| crystal | space group | system | functional | formation energy [eV] |
|---|---|---|---|---|
| chalcopyrite ZnGeAs2 | I-42d | neutral Ge vacancy, 32-atom cell, from the pure elements | SevenNet-0+D3(BJ) (machine-learned potential) | 1.8 |